DFT results

crystal	space group	system	functional	remark	result
Sn<sub>3</sub>S<sub>4</sub>Te<sub>2</sub>	P3m1	lattice fixed to that of Zr<sub>3</sub>S<sub>4</sub>Te<sub>2</sub>	HSE06+D3(BJ)	-	electronic density of states near the Fermi level (within about 0.2 eV) 0.165 states/eV per atom
LaCoGe<sub>6</sub>	P4/mmm	-	PET-OMat-S (machine-learned potential)	-	formation energy from the elements -0.20 eV per atom
Ti2Ni3Rh3	R-3m	-	PET-OMat-S (machine-learned potential)	-	lowest zone-center optical phonon frequency (negative if imaginary) 107.6 cm⁻¹
C<sub>2</sub>HgN<sub>2</sub>	I-42d	-	mBJ	-	calculated VBM–CBM gap 5.96 eV
Ir2InB	Cmcm	-	vdW-DF-C09	-	electronic density of states near the Fermi level (within about 0.2 eV) 0.302 states/eV per atom
C10H12O8	P-1	at 3 GPa	DSH	-	calculated minimum vertical band gap 6.801 eV
CaCd<sub>2</sub>P<sub>2</sub>	P-3m1	(0001) biaxial strain, ε = +2%	DFT-PBEsol	without LO-TO splitting	highest optical phonon frequency at Γ 249 cm⁻¹
W<sub>2</sub>AuSe<sub>4</sub>	Fd-3m	-	DFT-PBEsol	without LO-TO splitting	highest optical phonon frequency at Γ 267 cm⁻¹